[r²SCAN+rVV10] Ba2SbCl (Pnma): computed E_g = 0.86 eV
[r²SCAN+U+rVV10] CuMn3Br8 (C2/m): average partial charge on copper by Bader partitioning = 0.86 e, average partial charge on manganese by Bader partitioning = 1.35 e, average partial charge on bromine by Bader partitioning = -0.61 e
[r2SCAN] Co4SnS8 (F-43m): conduction-band effective mass = 0.40 m0
[r²SCAN+rVV10] Ba3AgO (C2/m): interband contribution to ε_2 at 0.5 eV = 32, interband contribution to ε_2 at 0.75 eV = 30, interband contribution to ε_2 at 1 eV = 19, interband contribution to ε_2 at 1.25 eV = 12, interband contribution to ε_2 at 1.5 eV = 11, interband contribution to ε_2 at 2 eV = 5.6
[r2SCAN] RbAg3Cd(CN)6 (P312): m_n* parallel to the (001) plane = 0.52 m0, conduction-band effective mass along c = 2.5 m0
[r2SCAN] Ag2MgGeS4 (Pmn21): electric field gradient V_zz at Ag = 4.32 ×10²¹ V/m², η_Q(Ag) = 0.96, electric field gradient V_zz at Mg = 0.45 ×10²¹ V/m², η_Q(Mg) = 0.12, Mg NQCC (absolute value) = 2.18 MHz, maximum magnesium nuclear quadrupole resonance (NQR) frequency = 0.651 MHz
[r2SCAN] Ca2ZnAsP (P21/m): elastic constant C44 = 24.6 GPa, elastic constant C55 = 35.9 GPa, elastic constant C66 = 31.6 GPa, elastic constant C15 = 2.9 GPa, elastic constant C25 = -2.5 GPa, elastic constant C35 = -1.5 GPa
[HSE06] YCu4Au3O12 (Im-3): computed E_g (direct) = 2.07 eV, computed SOC-corrected band gap = 1.91 eV
[r²SCAN+U] Li6FeV(CO3)2(PO4)2 (Pm): E above hull = 71 meV atom⁻¹, ρ_calc = 2.86 g/cm³
[r2SCAN] LaSiBO5 stillwellite (P3121): hole effective mass in the ab plane = 12 m0, hole mass parallel to the c-axis = 0.54 m0
[r2SCAN] Li2SrOs2O7 (I4/mmm): conduction-band effective mass = 0.85 m0
[r2SCAN] CeCuSi (P63/mmc): interband contribution to ε_2 at 0.5 eV = 15, interband contribution to ε_2 at 0.75 eV = 23, interband contribution to ε_2 at 1 eV = 32, interband contribution to ε_2 at 1.25 eV = 31, interband contribution to ε_2 at 1.5 eV = 22, interband contribution to ε_2 at 2 eV = 16